First-principles data

Within PBEsol on r2SCAN+rVV10 geometries, a polar o-phase (Pca21) Hf0.5Zr0.5O2 (001) film with 6 layers of metal ions and vacuum on both sides (polar axis c, Hf and Zr in alternate planes, at -3% biaxial strain, bare, faces named by its polarization as cut) (remark: not checked against measurements; the film left that phase as it relaxed, and what it became depends on the search) is found to have an excess energy per surface area (mean of both faces, relative to the equally strained crystal) of 1.399 J/m², an energy relative to the bulk monoclinic (P21/c) phase without strain of 503.3 meV per cation and a vacuum level at the polarization's positive face minus that at its negative face of 0.00 eV.

Within LAK on r2SCAN geometries, an In atom (bonded to 5 O; 3.99 Å from the defect) at interstitial H (charge -1; as a hydroxyl; nearest metals Ga at 2.3 Å, In at 2.5 Å, In at 2.8 Å, In at 3.1 Å and In at 3.4 Å) in amorphous In-Ga-O with In:Ga = 1:1 (remark: such values missed their lab check, which had only other elements; a learned potential made the glass; metals trap two of the electrons, and in HSE06 such forms are almost never as stable as charge +1; includes a lasting rearrangement of the glass) is found to have a quadrupole coupling C_Q of ¹¹⁵In of 178 MHz.

The point defect Sc_In in ZB InP (neutral point defects, number density 1·10²⁰ cm⁻³) was studied in r2SCAN + T-matrix and Boltzmann transport (remark: this method missed its lab check), where its mean phonon-defect scattering rate from the mass change alone (0.5 THz) equals 0.018 ns⁻¹, its mean phonon-defect scattering rate from the mass change alone (1 THz) equals 0.35 ns⁻¹, its mean phonon-defect scattering rate from the mass change alone (1.5 THz) equals 2.5 ns⁻¹, its mean phonon-defect scattering rate from the mass change alone (2 THz) equals 14 ns⁻¹ and its mean phonon-defect scattering rate from the mass change alone (3 THz) equals 74 ns⁻¹.

the reaction H2* → 2 H* on Ru(0001) precovered with 1.9 PhEt per nm² (1.59 nm² cell, PhEt: ethylbenzene) was studied in optB88-vdW//rev-vdW-DF2 (remark: the same calculation in rev-vdW-DF2 missed its lab check on clean surfaces' barriers), where its reverse activation barrier from the separately adsorbed products equals 0.81 eV and its energy of the transition state relative to the gas-phase reactant equals -0.24 eV.

Within transition-state theory on ωB97M-V//r2SCAN+rVV10, the ligand transfer F* + SiCl4 → Cl* + SiFCl3, which hands Cl to a top Zn atom (originally bonded to 4 F and 1 O) on fluorinated (10-10)-oriented wurtzite ZnO, fluorine areal density 11.9×10¹⁴ cm⁻² (1.34 nm² supercell) (remark: r2SCAN+rVV10 missed its lab check on barriers; the surface is metastable, as it has a lower form) is found to have a log10 of the rate of crossing the barrier in s⁻¹ (from the gas at 1 Torr, per free site, 150 °C) of -0.6, a log10 of the rate of crossing the barrier in s⁻¹ (from the gas at 1 Torr, per free site, 250 °C) of -0.3, a log10 of the rate of crossing the barrier in s⁻¹ (from the gas at 1 Torr, per free site, 350 °C) of 0.0, a log10 of the rate constant of crossing the barrier in s⁻¹ (from the adsorbed state, 150 °C) of 4.6, a log10 of the rate constant of crossing the barrier in s⁻¹ (from the adsorbed state, 250 °C) of 6.0 and a log10 of the rate constant of crossing the barrier in s⁻¹ (from the adsorbed state, 350 °C) of 6.9.

an isolated pair of neutral Li and Fe atoms (lowest electronic state found, classical scattering by the repulsive part of the potential, by centre-of-mass energy) was studied in scalar-relativistic ωB97M-V (remark: not checked against measurements), where its momentum-transfer cross section (at 100 eV) equals 1.45 Å², its momentum-transfer cross section (at 300 eV) equals 0.730 Å², its momentum-transfer cross section (at 1000 eV) equals 0.298 Å² and its momentum-transfer cross section (at 3000 eV) equals 0.113 Å².

Within CCSD(T)//PBE0-D3(BJ), the gas-phase reaction GaMe2(NH2) → GaMe2 + NH2 (remark: not checked against measurements) is found to have a bond dissociation enthalpy at 298 K of 395.8 kJ/mol.

the elementary reaction Hf(N(CH3)2)4(ad) → Hf(N(CH3)2)3(ad) + N(CH3)2(ad) on HfN(100) (Hf/N-terminated) was studied in harmonic transition-state theory on rev-vdW-DF2 (remark: this method missed its lab check on barriers; the program warned about an electronic state), where its log10 of the forward rate constant in s⁻¹ (200 °C) equals 6.6, its log10 of the forward rate constant in s⁻¹ (300 °C) equals 7.8, its log10 of the forward rate constant in s⁻¹ (400 °C) equals 8.5, its log10 of the backward rate constant in s⁻¹ (300 °C, per site at unit coverages) equals 3.6 and its log10 of the reaction probability per collision from the gas (300 °C) equals 0.0.